DFT results

With r2SCAN meta-GGA, we obtain for ordered Ta0.5Nb0.5W (No. 123) a N(E) within ~0.4 eV of E_F of 0.742 states/eV per atom.